Simulation summary

* α-quartz SiO2 (P3221), C on O's site next to Sn on Si's site, charge -1, C1 symmetry, local vibrational mode: the only one, mainly a stretch of Si-C, in a phonon gap: HSE06 at r2SCAN's lattice (remark: its lab check passed, but had no case like this) harmonic wavenumber 967 cm⁻¹
* hydroxylated monoclinic HfO2(-111), with 2.3 terminal OH and 2.3 bridging OH per nm², band of the torsion of OH bonded to Hf (mixed with the motion of the slab's own bonds; one mode per cell) at the reacting site before the step O-H* + Hf(OMe)4 → O-Hf(OMe)3* + MeOH, 1.3 nm² cell: rev-vdW-DF2 (remark: such values missed their lab check in r2SCAN+rVV10; less sure, as it couples to atoms that were held) harmonic wavenumber 544 cm⁻¹
* fluorinated wurtzite ZnO(10-10), with 11.9 F per nm², band of the antisymmetric Zn-O stretch of O bonded to four Zn (mixed with the skeletal bend at Zn bonded to two F and two O; skeletal bend at Zn bonded to F and three O; 8 modes per cell), 1.3 nm² cell: r2SCAN+rVV10 (remark: such values missed their lab check in r2SCAN+rVV10) intensity-weighted band center in the harmonic approximation 519 cm⁻¹
* Si(111), with one OH on each top Si atom, band of the torsion of OH bonded to Si (mixed with the motion of the slab's own bonds; 6 modes per cell), 1.2 nm² cell: DFT (PBEsol) (remark: an idealized termination) intensity-weighted band center in the harmonic approximation 312 cm⁻¹
* β-Si3N4(0001) with surface densities of 6.0 nm⁻² for NH2 and 6.0 nm⁻² for NH, band of the wag of NH2 bonded to Hf and Si (the 3rd highest in wavenumber of 3 such; one mode per cell) at the reacting site before the step N-HfCl3* + NH3 → N-HfCl2(NH2)* + HCl (earlier: HfCl4 binds at N-H and loses Cl as HCl), slab model with a cell area of 1.5 nm²: DFT (PBEsol) (remark: such values missed their lab check in r2SCAN+rVV10; less sure, as it couples to atoms that were held) harmonic wavenumber 701 cm⁻¹
* Co(0001), with a full layer of H in fcc hollows, band of the in-plane vibration of H bonded to three Co (the 3rd highest in wavenumber of 4 such; one mode per cell), 0.8 nm² cell: rev-vdW-DF2 (remark: such values missed their lab check in r2SCAN+rVV10) harmonic wavenumber 993 cm⁻¹
* gaseous RhH(CO)⁺, doublet, cation of: carbonylhydridorhodium: ωB97X-D3(BJ) harmonic vibrational wavenumber (mode 1 of 6, in increasing order) 346 cm⁻¹, harmonic vibrational wavenumber (mode 2 of 6, in increasing order) 363 cm⁻¹, harmonic vibrational wavenumber (mode 3 of 6, in increasing order) 436 cm⁻¹, harmonic vibrational wavenumber (mode 4 of 6, in increasing order) 792 cm⁻¹, harmonic vibrational wavenumber (mode 5 of 6, in increasing order) 2292 cm⁻¹, harmonic vibrational wavenumber (mode 6 of 6, in increasing order) 2322 cm⁻¹
* wurtzite GaN (P63mc), interstitial F, charge +1, C1 symmetry, local vibrational mode: the 2nd highest of 2, in a phonon gap: RPBE at r2SCAN's lattice (remark: its lab check passed, but had no case like this) harmonic wavenumber 406 cm⁻¹